HF-induced Ti–O bond scission in Ti(OH)3-OSi(OH)3 (a cluster representing titanium silicate) in water, 3 further explicit waters, etchant at 1 mol/L, a path on which the metal first binds the new group; PBE0-D3(BJ)/SMD//B3LYP-D4 (remark: this method missed its lab check; includes the metal's uptake of water; the metal may hold too few waters; forms with a further bridge, which can be much lower, were left out); Gibbs free energy of the product complex relative to the separated reactants at 25 °C: -7.1 kJ/mol
Si–N bond-breaking reaction between H3PO4 and Si(NH2)2F-NHSiH3 (silicon nitride in the cluster approximation) under aqueous conditions, no further explicit waters, etchant at 1 mol/L, associative path; r2SCAN-D4/SMD//B3LYP-D4 (remark: this method missed its lab check); Gibbs free energy of the product complex relative to the separated reactants at 25 °C: -70.7 kJ/mol